crystal & symmetry & theory & ΔH$_{f}$ [eV per atom] \\
\hline
ScNiAs & R3m & r2SCAN & -1.06 \\
Zn$_{2}$P$_{2}$S$_{6}$ & C2/m & r2SCAN+rVV10 & -0.53 \\